Within PBEsol, the (010) facet of orthorhombic Ta2O5 (tantala) (Cmmm) (film 13.0 angstroms in thickness) is found to have a conduction band minimum below the vacuum level of 4.72 eV. As measured, Ta2O5 (phase not stated) has an electron affinity of 3.3 eV.

Within PBEsol, monoclinic Ag3InBi2O6 (C2/m) is found to have a highest Γ-point phonon frequency of the simulation cell of 562.8 cm⁻¹.

The (100) surface of WGeSi (I4mm) (8.1 Å film) was studied in LDA (remark: doubtful: it includes the strain energy of another functional's geometry), where its γ_surf equals 2.63 J m-2.

The neutral Co_Ni defect in tetragonal CoNiSi4 (P4/mmm) (24-site supercell, all Δμ = 0 relative to the elemental phases) was studied in MACE-MPA-0 (machine-learned potential), where its E_f equals -0.36 eV.